transition-state theory on optB88-vdW//r²SCAN+rVV10 gives the reaction F* + Hf(NEtMe)4 → NEtMe* + HfF(NEtMe)3 (Hf(NEtMe)4 = tetrakis(ethylmethylamido)hafnium) on TiN(111) with F adsorbed at full coverage in the would-be N positions of the next layer (0.93 nm² slab cell, gas phase at 10 Pa) (remark: r2SCAN+rVV10 missed its lab check on sticking probabilities; a higher saddle may lie on the way; a structure isn't fully relaxed; crowded by its periodic images) a Arrhenius activation energy of the reaction from the adsorbed state (250 °C) of 2.08 eV, a log10 of the rate constant of the reaction from the adsorbed state in s⁻¹ (250 °C) of -10.2, a log10 of the reverse rate constant in s⁻¹ (250 °C) of -2.3 and a log10 of the reaction probability per collision (250 °C) of -18.2.
transition-state theory on r²SCAN+rVV10 gives the reaction Mo(NMe2)4 → C8H23MoN4* + H* (by C-H scission; Mo(NMe2)4 = tetrakis(dimethylamido)molybdenum) at a full inhibitor layer of butanethiol (bound by BuSH → C4H9S* + ½ H2; 6.1 per nm²), less one molecule per cell, on bare W(110) (1.48 nm² cell, gas at 10 Pa) (remark: not checked against measurements; from a constrained structure, not a true saddle; the reference layer relaxed to a lower form; with estimated vibrations) a Arrhenius activation energy of the reaction from the adsorbed state (250 °C) of 3.95 eV, a log10 of the prefactor of the reaction from the adsorbed state in s⁻¹ (250 °C) of 8.6, a log10 of the rate constant of the reaction from the adsorbed state in s⁻¹ (250 °C) of -29.4 and a log10 of the reaction probability per collision (250 °C) of -43.6.
transition-state theory on optB88-vdW//r²SCAN+rVV10 gives the reaction [C4H3S]* + Ru(tmm)(CO)3 → [C4H3S]Ru(tmm)(CO)2* + CO (Ru(tmm)(CO)3 = tricarbonyl(trimethylenemethane)ruthenium) at a full inhibitor layer of thiophene (bound by thiophene → C4H3S* + ½ H2; 4.7 per nm²) on clean Cu(111) (1.48 nm² slab cell, gas phase at 10 Pa) (remark: not checked against measurements; a higher saddle may lie on the way; from a constrained structure, not a true saddle; other bonds change too; the constraint may raise the top; with estimated vibrations) a Arrhenius activation energy of the reaction from the adsorbed state (250 °C) of 2.24 eV, a log10 of the rate constant of the reaction from the adsorbed state in s⁻¹ (250 °C) of -9.0 and a log10 of the reaction probability per collision (250 °C) of -21.7.
transition-state theory on rev-vdW-DF2//r²SCAN+rVV10 predicts that the reaction Ru(EtCp)2 → C14H17Ru* + H* (by C-H scission; Ru(EtCp)2 = bis(ethylcyclopentadienyl)ruthenium) at a full inhibitor layer of butylsilane (bound by SiH3(nBu) → SiC4H10* + H2; 6.3 per nm²) on clean Ru(0001) (1.57 nm² slab cell, gas phase at 10 Pa) (remark: not checked against measurements; a surface atom is drawn up, over an unknown barrier; from a constrained structure, not a true saddle; the reference layer relaxed to a lower form; with estimated vibrations) has a Arrhenius activation energy of the reaction from the adsorbed state (250 °C) of 6.45 eV, a log10 of the rate constant of the reaction from the adsorbed state in s⁻¹ (250 °C) of -49.3 and a log10 of the reaction probability per collision (250 °C) of -62.6.
transition-state theory on ωB97M-V//r²SCAN+rVV10 predicts that the reaction C2H5O* + H2O → EtOH + OH* at a full inhibitor layer of ethanol (bound by EtOH + OH* → C2H5O* + H2O; 3.4 per nm²) on amorphous MoO3 with 4.1 OH/nm² (model of the native oxide on Mo) (1.46 nm² slab cell, gas phase at 10 Pa) (remark: r2SCAN+rVV10 missed its lab check on layers' densities and losses; one patch of a glass that a learned potential made) has a Arrhenius activation energy of the reaction from the adsorbed state (250 °C) of 0.72 eV, a log10 of the rate constant of the reaction from the adsorbed state in s⁻¹ (250 °C) of 5.2 and a log10 of the reaction probability per collision (250 °C) of -8.4.
transition-state theory on optB88-vdW//r²SCAN+rVV10 gives the reaction Ru(cymene)(chd·H)* + H2 → Ru(chd·H)(H2)* + cymene (with further changes of bonds) on amorphous SiO2 surface with 4.1 OH per nm², after Ru(cymene)(chd) adsorption via H transfer from O-H* to chd, giving O-Ru(cymene)(chd·H)* (1.45 nm² slab cell, gas phase at 10 Pa) (remark: not checked against measurements; a lower path may exist; one patch of a glass that a learned potential made; the precursor's own reaction is doubtful; the saddle covers only part of the step; the slab has a lower form; with estimated vibrations) a Arrhenius activation energy of the reaction from the adsorbed state (250 °C) of 1.36 eV, a log10 of the rate constant of the reaction from the adsorbed state in s⁻¹ (250 °C) of -1.4 and a log10 of the reaction probability per collision (250 °C) of -13.1.
transition-state theory on r²SCAN+rVV10 gives the reaction C5H9O2* + H2O → tBuCOOH + OH* at a full inhibitor layer of pivalic acid (bound by tBuCOOH + OH* → C5H9O2* + H2O; 3.3 per nm²) on amorphous HfO2 film surface with an areal OH density of 6.7/nm² (1.19 nm² slab cell, gas phase at 10 Pa) (remark: this method missed its lab check on layers' densities and losses; a higher saddle may lie on the way; includes a rearrangement of the surface; one patch of a glass that a learned potential made) a Arrhenius activation energy of the reaction from the adsorbed state (250 °C) of 0.99 eV, a log10 of the prefactor of the reaction from the adsorbed state in s⁻¹ (250 °C) of 12.5 and a log10 of the rate constant of the reaction from the adsorbed state in s⁻¹ (250 °C) of 3.0.
transition-state theory on optB88-vdW//r²SCAN+rVV10 predicts that the reaction O-H* + Ru(tmm)(CO)3 → O-Ru(CO)3(tmm·H)* (Ru(tmm)(CO)3 = tricarbonyl(trimethylenemethane)ruthenium) on Si(100)-(2×1), with one OH and one H on each dimer, and every OH on the same side of the row (1.18 nm² cell, gas at 10 Pa) (remark: r2SCAN+rVV10 missed its lab check on sticking probabilities) has a Arrhenius activation energy of the reaction from the adsorbed state (250 °C) of 0.90 eV, a log10 of the rate constant of the reaction from the adsorbed state in s⁻¹ (250 °C) of 3.6, a log10 of the reverse rate constant in s⁻¹ (250 °C) of 3.8 and a log10 of the forward rate per site in s⁻¹, ignoring the reverse reaction (250 °C) of -4.1.
transition-state theory on HSE06-D3(BJ)//r²SCAN+rVV10 gives the reaction Si-H* + HfCp(NMe2)3 → Si-Hf(C5H5)(NMe2)2* + HNMe2 (HfCp(NMe2)3 = (cyclopentadienyl)tris(dimethylamido)hafnium) on H-terminated 4H-SiC(0001) (one H per surface Si atom) (0.98 nm² slab cell, gas phase at 10 Pa) (remark: r2SCAN+rVV10 missed its lab check on sticking probabilities; from a constrained structure, not a true saddle; on the hexagonally stacked one of this polytype's two terraces; with estimated vibrations) a Arrhenius activation energy of the reaction from the adsorbed state (250 °C) of 1.71 eV, a log10 of the rate constant of the reaction from the adsorbed state in s⁻¹ (250 °C) of -6.0 and a log10 of the reaction probability per collision (250 °C) of -18.0.
transition-state theory on HSE06-D3(BJ)//r²SCAN+rVV10 predicts that the reaction O-H* + Ru(tmm)(CO)3 → O-Ru(CO)3(tmm·H)* (Ru(tmm)(CO)3 = tricarbonyl(trimethylenemethane)ruthenium) at a full inhibitor layer of 3-hexyne (bound by hexyne + H* → C6H11*; 2.7 per nm²), less one molecule per cell, on W native oxide, modeled as a-WO3 with 4.1 OH/nm² (1.46 nm² slab cell, gas phase at 10 Pa) (remark: not checked against measurements; one patch of a glass that a learned potential made; with estimated vibrations) has a Arrhenius activation energy of the reaction from the adsorbed state (250 °C) of 1.17 eV, a log10 of the rate constant of the reaction from the adsorbed state in s⁻¹ (250 °C) of 1.7, a log10 of the reverse rate constant in s⁻¹ (250 °C) of 8.3 and a log10 of the forward rate per site in s⁻¹, ignoring the reverse reaction (250 °C) of -5.6.
transition-state theory on optB88-vdW//r²SCAN+rVV10 predicts that the reaction [C4H9S]* + Ru(EtCp)2 → EtCp* + [C4H9S]Ru(EtCp) (Ru(EtCp)2 = bis(ethylcyclopentadienyl)ruthenium) at a full inhibitor layer of butanethiol (bound by BuSH + OH* → C4H9S* + H2O; 5.8 per nm²) on hydroxylated hexagonal La2O3(0001) (10.0 OH/nm²) (1.20 nm² slab cell, gas phase at 10 Pa) (remark: not checked against measurements; crowded by its periodic images; from a constrained structure, not a true saddle; the slab has a lower form; the surface has many forms, and lower ones may exist; with estimated vibrations) has a Arrhenius activation energy of the reaction from the adsorbed state (250 °C) of 10.66 eV and a log10 of the rate constant of the reaction from the adsorbed state in s⁻¹ (250 °C) of -89.9.
transition-state theory on HSE06-D3(BJ)//r²SCAN+rVV10 predicts that the reaction Ru(EtCp)* + H2 → RuH(EtCp)* + H* (with that H on an atom that held the fragment) on amorphous Al2O3 surface with an OH density of 7.2 nm⁻² and chemisorbed O-Ru(EtCp)* formed when Ru(EtCp)(dmpd) reacts at O-H* and releases Hdmpd (1.11 nm² slab cell, gas phase at 10 Pa) (remark: not checked against measurements; a bond of the adsorbed molecule is much longer than in the gas; one patch of a glass that a learned potential made; the slab has a lower form) has a Arrhenius activation energy of the reaction from the adsorbed state (250 °C) of 0.84 eV, a log10 of the rate constant of the reaction from the adsorbed state in s⁻¹ (250 °C) of 5.0 and a log10 of the forward rate per site in s⁻¹, ignoring the reverse reaction (250 °C) of -4.6.